Simulation summary

Q: What does LAK on r2SCAN geometries give for an In atom (neighbours O at 2.14, 2.17, 2.18, 2.18, 2.19 and 2.29 Å; nearest metal In at 3.22 Å; 3.72 Å from the defect) at interstitial H (charge 0; as H on metal; nearest metals Zn at 1.9 Å, In at 2.7 Å, Ga at 2.9 Å, Ga at 3.2 Å and In at 3.2 Å) in amorphous InGaZnO4 (remark: a learned potential made the glass; the structure isn't a minimum in HSE06; this form is never the stable one in HSE06)?
A: The s-orbital spin population in the atom's PAW sphere is -0.001 electrons, the p component of the local spin magnetization in the PAW sphere is -0.001 electrons and the d spin density integrated over the atom's PAW sphere is 0.001 electrons.

Q: What does rev-vdW-DF2 give for the band of the rock of CH3 bonded to C (mixed with the rock of CH2 bonded to C and N; the 3rd highest in wavenumber of 3 such; one mode per cell) at the reacting site after the step O-H* + Hf(NEtMe)4 → O-Hf(NEtMe)3* + HNEtMe on α-cristobalite SiO₂(101) surface with 4.9 single silanol groups per nm² (1.6 nm² cell) (remark: not checked against measurements; the product may have lower forms)?
A: The infrared intensity per cell for polarization perpendicular to the surface is 0.4 km/mol.